LDA predicts that Rh4Ir3P4 (P-6m2) has a depth of absorption at 30.4 nm by TDDFT of 14.8 nm, a depth of absorption at 58.4 nm by TDDFT of 5.9 nm, a reflectance at 30.4 nm by TDDFT of 1.79 % and a reflectance at 58.4 nm by TDDFT of 27.0 %.